Calculated properties

With HSE06, we obtain for Lu on Hf's site next to Nb on Hf's site in monoclinic HfO2 (P21/c) (in its lowest form at each charge) (remark: the supercell may bias an open shell's anisotropy; not checked against measurements) a lowest principal elastic dipole moment at charge +1 and E$_F$ = E$_v$ (positive sign: defect expands the lattice) of 1.0 eV, a middle eigenvalue of the elastic dipole tensor, charge state +1, E$_F$ at the valence band maximum (positive for lattice expansion) of 2.5 eV and a highest principal component of the elastic dipole tensor, P$_{max}$ (charge state +1, Fermi level at the valence band maximum, positive for expansion of the host) of 3.7 eV.

With HSE06, we obtain for Al on Si's site next to Si on Hf's site in HfSiO4 (I41/amd) (in its lowest form at each charge) (remark: not checked against measurements) a lowest principal elastic dipole moment at charge -1 and E$_F$ = E$_v$ (positive sign: defect expands the lattice) of -13.4 eV, a middle eigenvalue of the elastic dipole tensor, charge state -1, E$_F$ at the valence band maximum (positive for lattice expansion) of -5.9 eV and a highest principal component of the elastic dipole tensor, P$_{max}$ (charge state -1, Fermi level at the valence band maximum, positive for expansion of the host) of 17.1 eV.